DFT results

Compound, System, Theory, Remark, "Overall barrier height including desorption, max(E_j − E_i) over all states i and later states j [eV]"
amorphous SiO2 with 4.1 OH per nm², "reaction O-H* + O-Al(NMe2)2* → (O)2Al(NMe2)* + HNMe2 (later ligand exchange; following O-H* + Al(NMe2)3 → O-Al(NMe2)2* + HNMe2; the grafted Al is bonded to one O and one OH of the surface), 1.45 nm² cell", r²SCAN+rVV10, "this method missed its lab check on barriers; may be largely strain; one patch of a glass that a learned potential made; the path ends above the lowest product, and the step's own rise may be far lower", 1.89